{"formula": "Sr₂SiO₄", "sg": "Fddd", "xc": "DFT-PBEsol", "remark": "doubtful", "directional harmonic mean hole mass ⟨1/m_h*⟩⁻¹ [m_0]": 2.153}
{"formula": "Sr2Al4Te5Se3", "sg": "P1", "xc": "DFT (r2SCAN)", "directional harmonic mean hole mass ⟨1/m_h*⟩⁻¹ [m_0]": 0.655, "G_VRH [GPa]": 16.11, "E_Hill [GPa]": 40.46, "ω_max(Γ) of the simulation cell [cm^-1]": 400.1, "enthalpy of mixing ΔH_mix from the P4/nbm end members SrAl₂Te₄ and SrAl₂Se₄ [meV per atom]": 18.87, "Voigt-Reuss-Hill Poisson ratio ν_VRH": 0.256}
{"formula": "LuAs₂O₄Cl", "sg": "P4/mmm", "xc": "r2SCAN+D3(BJ)-ATM", "directional harmonic mean hole mass ⟨1/m_h*⟩⁻¹ [m_0]": 1.047}
{"formula": "NaLi₂N₉", "sg": "C2/m", "xc": "DFT-PBEsol", "remark": "doubtful", "directional harmonic mean hole mass ⟨1/m_h*⟩⁻¹ [m_0]": 2.082}
{"formula": "Bi₂InO₄F", "sg": "C2/m", "xc": "DFT-PBEsol", "directional harmonic mean hole mass ⟨1/m_h*⟩⁻¹ [m_0]": 1.278, "G_VRH [GPa]": 27.43, "E_Hill [GPa]": 75.62, "Voigt-Reuss-Hill Poisson ratio ν_VRH": 0.378, "v_L (polycrystal) [km s⁻¹]": 3.903}
{"formula": "InSeO₃F", "sg": "P2₁/m", "xc": "DFT-PBEsol", "directional harmonic mean hole mass ⟨1/m_h*⟩⁻¹ [m_0]": 1.335}
{"formula": "Mg₆TeS₅", "sg": "Cm", "xc": "r2SCAN+D3(BJ)", "remark": "doubtful", "directional harmonic mean hole mass ⟨1/m_h*⟩⁻¹ [m_0]": 0.812}
{"formula": "Sr₂CaF₆", "sg": "Immm", "xc": "TASK", "remark": "doubtful", "directional harmonic mean hole mass ⟨1/m_h*⟩⁻¹ [m_0]": 2.712}
{"formula": "Cs₂HgS₂", "sg": "I4/mmm", "xc": "SCAN", "remark": "doubtful", "directional harmonic mean hole mass ⟨1/m_h*⟩⁻¹ [m_0]": 1.456}
{"formula": "NaIrS2", "sg": "R-3m", "xc": "vdW-DF3-opt1", "directional harmonic mean hole mass ⟨1/m_h*⟩⁻¹ [m_0]": 0.918}
{"formula": "Ca₂MgF₆", "sg": "I4/mmm", "xc": "OFR2", "directional harmonic mean hole mass ⟨1/m_h*⟩⁻¹ [m_0]": 2.799}
{"formula": "MgHgO₂", "sg": "R-3m", "xc": "r2SCAN+D3(BJ)", "directional harmonic mean hole mass ⟨1/m_h*⟩⁻¹ [m_0]": 1.324}
{"formula": "MgCdSi₂P₄", "sg": "I-4", "xc": "DFT (r2SCAN)", "directional harmonic mean hole mass ⟨1/m_h*⟩⁻¹ [m_0]": 0.373, "G_VRH [GPa]": 40.78, "E_Hill [GPa]": 105.0, "ω_max(Γ) of the simulation cell [cm^-1]": 480.4, "enthalpy of mixing ΔH_mix from the I-42d end members MgSiP₂ and CdSiP₂ [meV per atom]": -2.321, "Voigt-Reuss-Hill Poisson ratio ν_VRH": 0.287}
{"formula": "NbS₂F₂", "sg": "P-1", "xc": "DFT (r2SCAN)", "remark": "doubtful", "directional harmonic mean hole mass ⟨1/m_h*⟩⁻¹ [m_0]": 3.632}
{"formula": "BaCdO2", "sg": "R-3m", "xc": "DFT (LDA)", "directional harmonic mean hole mass ⟨1/m_h*⟩⁻¹ [m_0]": 0.857}
{"formula": "Na2AgScCl6", "sg": "R-3", "xc": "BEEF-vdW", "directional harmonic mean hole mass ⟨1/m_h*⟩⁻¹ [m_0]": 1.973, "G_VRH [GPa]": 8.40, "E_Hill [GPa]": 22.77, "c11 [GPa]": 35.08, "c12 [GPa]": 21.46, "c13 [GPa]": 19.32}